Cd4Pt2Sr (P4_2/mnm), r2SCAN structure by r²SCAN + Boltzmann transport with a constant mean free path (remark: not checked against measurements) => orbital MR (B ⊥ I, Bλ = 100 T nm, three-axis average) 4.2 %, orbital MR (B ⊥ I, Bλ = 1000 T nm, three-axis average) 74 %, orbital Δρ/ρ (B ∥ I, three-axis average, Bℓ = 100 T nm) 1.5 %, orbital Δρ/ρ (B ∥ I, three-axis average, Bℓ = 1000 T nm) 23 %